formula	space group	method	volume [Å^3/atom]
orthorhombic AuAl intermetallic	Pnma	r2SCAN+rVV10	17.1